Computed values

1. amorphous InGaZnO$_{4}$ (a-InGaZnO$_{4}$), O atom (bonded to 2 In and 2 Zn; 3.53 Å from the defect) at interstitial H (charge +1; as a hydroxyl; nearest metals In at 2.6 Å, Ga at 2.7 Å, Zn at 2.7 Å, Zn at 2.8 Å and Ga at 3.0 Å): LAK on r2SCAN geometries (remark: such values missed their lab check; a learned potential made the glass) nuclear quadrupole coupling constant C_Q of ¹⁷O 1.66 MHz